{"compound": "HfMo3Se2Te6", "space_group": "P3m1, #156", "system": "-2.4% uniaxial strain along [0001]", "method": "HSE", "mean density of states in a window of roughly ±0.4 eV centred on EF [states/eV per atom]": 0.117}
{"compound": "MnNi2As", "space_group": "P4/mmm", "system": "-2.4% biaxial strain in the (001) plane, other dimensions held", "method": "MS-B86bl", "mean density of states in a window of roughly ±0.4 eV centred on EF [states/eV per atom]": 0.490, "maximum spin magnetic moment on a single atom [Bohr magnetons]": 3.074}
{"compound": "HfNbSe4", "space_group": "P-3m1, #164", "method": "HSE", "mean density of states in a window of roughly ±0.4 eV centred on EF [states/eV per atom]": 0.299}
{"compound": "Ta4V6GaSi", "space_group": "P-3m1", "method": "r²SCAN", "mean density of states in a window of roughly ±0.4 eV centred on EF [states/eV per atom]": 1.011}
{"compound": "W3TiS7Te", "space_group": "P3m1", "method": "r²SCAN+D3(BJ)", "mean density of states in a window of roughly ±0.4 eV centred on EF [states/eV per atom]": 0.163}
{"compound": "Mn5B2", "space_group": "C2/c, #15", "method": "r²SCAN", "mean density of states in a window of roughly ±0.4 eV centred on EF [states/eV per atom]": 0.566, "degree of spin polarisation around EF [%]": -25.00, "maximum spin magnetic moment on a single atom [Bohr magnetons]": 3.284}
{"compound": "PdBr2", "space_group": "Pa-3, #205", "method": "GGA-PBEsol", "mean density of states in a window of roughly ±0.4 eV centred on EF [states/eV per atom]": 0.602, "G_Hill [GPa]": 12.29, "modulus of elasticity (Hill average) [GPa]": 34.99, "elastic stiffness coefficient c11 [GPa]": 86.99, "elastic stiffness coefficient c12 [GPa]": 70.64, "elastic stiffness coefficient c44 [GPa]": 16.16}
{"compound": "In3Ga3NSb5", "space_group": "Pmm2", "method": "BEEF-vdW", "mean density of states in a window of roughly ±0.4 eV centred on EF [states/eV per atom]": 0.458}